Formula	System	Functional	Remark	Result
hydroxylated monoclinic ZrO2(-111), with 4.5 bridging OH per nm²	surface O atom (bonded to 3 Zr, and to Hf of the adsorbate; 0.8 Å below the adsorbate-free surface's top heavy atom) beside intact adsorbed HfCp(NMe2)3, coverage 0.75 per nm²	PBEsol ΔSCF on r2SCAN+rVV10 geometries	its lab check passed, but had no case like this; partly dissociated, with a bond stretched by over 18%; at best metastable, as a reacted form is lower; a bond of the surface opens	O 1s BE (vs. E_vac of the adsorbate-free surface, one-point calibration to experiment) 534.60 eV; binding energy offset of the oxygen 1s photoemission peak from the substrate's own peak -0.23 eV
amorphous HfO₂ bearing 6.7 fluorine atoms per square nanometer	surface O atom (bonded to 3 Hf, and to C of the adsorbate; 3.0 Å below the adsorbate-free surface's top heavy atom) beside intact adsorbed hexafluoroacetylacetone (enol), at a coverage of 0.84/nm²	HSE06 ΔSCF on r2SCAN+rVV10 geometries	its lab check passed, but had no case like this; one small patch, and a learned potential made the glass; the surface is metastable, as it has a lower form; a bond of the surface opens	O 1s BE (vs. E_vac of the adsorbate-free surface, one-point calibration to experiment) 537.44 eV; binding energy offset of the oxygen 1s photoemission peak from the substrate's own peak 1.81 eV
clean (110)-oriented In₀.₅Ga₀.₅As surface	O atom (in OH; bonded to H, and to Ga of the surface; accepting an H bond from O) of reacted H2O2 (split into OH (on As) and OH (on Ga)), at a coverage of 0.69/nm²	HSE06 ΔSCF on r2SCAN+rVV10 geometries	its lab check passed, but had no case like this; the alloy is an ordered stand-in; other products may be lower	O 1s BE (vs. E_vac of the adsorbate-free surface, one-point calibration to experiment) 535.55 eV
Cl–Si(111) (one Si–Cl bond per top-layer atom)	O atom (in O2Ru; bonded to Ru, and to Si of the surface) of reacted RuO4 (split into ClO2Ru (with Cl from the slab, on Si) and 2 × O (on Si)), at a coverage of 0.87/nm²	PBEsol ΔSCF on r2SCAN+rVV10 geometries	its lab check passed, but had no case like this; other products may be lower; less sure, as electrons probably drifted into a level that the hole pulls down	O 1s BE (vs. E_vac of the adsorbate-free surface, one-point calibration to experiment) 536.63 eV